First-principles data

- water-solvated C3H7NO3, singlet, protonated at alcohol O and amine N; ligand, in any protonation state: L-serinate: B3LYP-D4/C-PCM with no outer waters O–H bond length for the most positively charged H 0.970 angstrom, zero-point energy (ZPE) 299.2 kJ mol⁻¹
- Zn-site-doped ZnO (P63mc, [B]/([B]+[Zn]) = 2.78%, N_B = 1.2×10²¹ cm⁻³), neutral dopants on a regular lattice, r2SCAN cell of the dopant-free crystal, SOC off: HSE06 on r²SCAN geometries (remark: this method missed its lab check) band-filling shift of the absorption edge for as many electrons in the rigid bands of the dopant-free host 1.320 eV, Drude effective mass of the dopant-free host with as many conduction electrons, modelled with rigid bands 0.447 m_e, unscreened ħω_p (undoped host, rigid bands, same electron concentration) 1.90 eV
- cubic CdS (#216), tungsten substitutional on cadmium (W_Cd): r2SCAN (remark: this charge state isn't settled) QTAIM charge of the W atom with the defect in the +1 charge state 1.47 e
- SiI2(CH3)2 on Mo(110): optB88-vdW//rev-vdW-DF2 (remark: the same calculation in rev-vdW-DF2 missed its lab check; some starts fell apart, so it may be short-lived) adsorption energy, with more negative values meaning stronger binding -1.51 eV, formation energy w.r.t. CH4(g) + SiH4(g) + HI(g) + H2(g) -2.69 eV
- wurtzite Zn0.67Mg0.33O with La on 12.5% of the cation sites and compensating vacancies on 6.25% of the cation sites, stress-free, one quasi-random Zn23Mg16La6O48 cell, single domain: LDA (remark: the same calculation in r2SCAN+rVV10 missed its lab check) piezoelectric tensor component d33 15.5 pm/V, piezoelectric tensor component d31 -5.7 pm/V, piezoelectric tensor component d15 -10.7 pm/V, film piezoelectric modulus d33,f under substrate clamping, along c 9.78 pm/V
- hydroxylated α-cristobalite SiO2(101) with 4.9 single silanols per nm², reaction Zn-O-H* + Hf(NMe2)4 → Zn-O-Hf(NMe2)3* + HNMe2 (next cycle's ligand exchange; following O-H* + ZnMe2 → O-ZnMe* + CH4 and then O-ZnMe* + H2O → O-Zn(OH)* + CH4; the grafted Zn is bonded to one O and one OH of the surface), surface supercell of 1.63 nm²: HSE06-D3(BJ)//r²SCAN+rVV10 (remark: r2SCAN+rVV10 missed its lab check on barriers; a barrierless path may exist; a lower path may exist) forward reaction barrier from the adsorbed state 0.45 eV, relative energy of the transition state (zero = separated reactants) -1.55 eV, Eb,rev referenced to the adsorbed products 1.21 eV, energetic span of the reaction path, desorption included (largest rise from any state to a later one) 1.24 eV
- a-GaZnO (Ga:Zn = 2:1), O vacancy holding one H (charge 0; as H on metal; the missing O was bonded to 2 Ga and 1 Zn; nearest metals Ga at 1.7 Å, Ga at 2.1 Å, Zn at 2.2 Å, Ga at 3.1 Å and Ga at 3.3 Å): LAK on r²SCAN geometries (remark: not checked against measurements; a learned potential made the glass; it may ionize in a larger cell; this form is never the stable one in HSE06) root-mean-square width of the entire electron spin resonance spectrum arising from indium, gallium and hydrogen hyperfine interactions 141.3 mT, standard deviation of the complete electron paramagnetic resonance line shape from hyperfine coupling to all indium, gallium and hydrogen nuclei but the single largest contributor 3.0 mT, spin participation ratio (as a fraction of a cell of about 170 atoms) 0.028
- clean TiN(100) slab, Al atom (bonded to 3 Cl, and to N of the surface) of intact adsorbed AlCl3, areal coverage of 0.86 per square nanometer: RPBE ΔSCF on r²SCAN+rVV10 geometries (remark: its lab check passed, but had no case like this; its calibration, in a metal, may not carry over) EB(Al 2p3/2) (EF = 0, calibrated to one experimental line) 75.23 eV